DFT results

Compound & Symmetry & Theory & Result \\
\hline
FePPt & P4/nmm & r²SCAN & interband ε2 (3 eV) 12; interband ε2 (5 eV) 11 \\
L10 GaTi & P4/mmm & r²SCAN & interband ε2 (0.5 eV) 21; interband ε2 (0.75 eV) 19; interband ε2 (1 eV) 16; interband ε2 (1.25 eV) 22; interband ε2 (1.5 eV) 20; interband ε2 (2 eV) 17 \\